Within HISS, the (100) surface plane of OsTe2 (osmium ditelluride) in Pnnm, orthorhombic (10.5 Å thick film) is found to have a work function φ of 4.71 eV.
Within LAK, Ag8Al in I4/mmm is found to have a N(E) within ~0.4 eV of EF of 0.259 states/eV per atom.
Within DFT-HSE06, the (001) surface of SrPd4In6 in I-42m (10.0 Å film) is found to have a work function φ of 4.10 eV.
A neutral scandium monovacancy (V_Sc) in a sheet of ScBiTe3 (scandium bismuth telluride) (supercell of 35 atoms) was studied in WC (remark: doubtful), where its work function φ equals 5.84 eV.
Cr2B in I4/mcm was studied in PBEsol+SOC, where its N(E) within ~0.2 eV of EF equals 0.898 states/eV per atom.
The (110) surface plane of Ti-Ta-Mo compound Ti2TaMo3 in P4mm, tetragonal (6.7 Å thick film) was studied in BEEF-vdW, where its calculated bandgap equals 0.00 eV.
Iron at the ruthenium position (Fe_Ru) in Na4RuH6 (sodium ruthenium hydride) in R-3c, rhombohedral (substitution level 1/4) was studied in DFT-PBEsol, where its substitution energy E_sub equals 0.84 eV.
Within DFT-HSE06, neutral interstitial oxygen (O_i) in MgRuAs (magnesium ruthenium arsenide) in Pnma, orthorhombic (24-atom simulation cell, with respect to the elemental phases) (remark: doubtful: it includes the strain energy of another functional's geometry) is found to have a formation energy E_f of -1.42 eV.
Sc4AsP2S in Cmmm, orthorhombic was studied in WC, where its N(E) within ~0.4 eV of EF equals 0.255 states/eV per atom.
Within DFT-HSE06, Ti3Co2IrRh3Al3 in Imm2 is found to have a calculated bandgap of 0.00 eV.
Arsenic at the selenium position (As_Se) (next to 3 K, 2 Sr and 1 Th) in K2SrThSe4 (potassium strontium thorium selenide) in P2/m, monoclinic (substitution level 1/16) was studied in DFT-HSE06, where its calculated gap between the highest occupied and lowest unoccupied levels equals 1.134 eV, its total spin magnetic moment of the cell equals 1 μ_B and its largest local magnetic moment (spin contribution) equals 0.573 μ_B.
Within DFT-PBEsol, Li4Zn2SiGeS8 in C2, monoclinic is found to have a strong-absorption onset (α = 10 μm⁻¹) of 3.340 eV, a reflectance at 589 nm of 18.57 %, a n(589 nm) of 2.515, an Im(ñ) at 589 nm of 0.000, a n(193 nm) of 2.347 and an Im(ñ) at 193 nm of 1.604.
Within DFT-PBEsol, palladium at the gold position (Pd_Au) (site 4 of 4) in Mn-Au-Ag compound Mn2Au9Ag in P4/mmm, tetragonal (substitution level 1/18) (remark: not the ground state) is found to have a cell length a of 4.066 angstrom, a unit cell dimension c of 11.96 angstrom, a ⟨d⟩ from the doped site to its 12 NNs of 2.837 angstrom and a relative change in volume per atom of -0.797 %.
Ti2AlN in P63/mmc was studied in HSE12, where its N(E) within ~0.4 eV of EF equals 0.298 states/eV per atom.
the Ag-Co-Cu-Al compound AgCo3CuAl3 in P4mm, tetragonal was studied in SevenNet-l3i5 (machine-learned potential) (remark: doubtful: it relaxed to a cell whose proportions differ from the given one's by over 8%), where its volume equals 13.4 Å³ per atom.
Within PET-OMat-S (machine-learned potential), the Ti-Fe-Rh compound Ti4FeRh in P4/mmm, tetragonal (remark: without LO-TO splitting) is found to have a highest Γ-point phonon frequency of 348 cm⁻¹.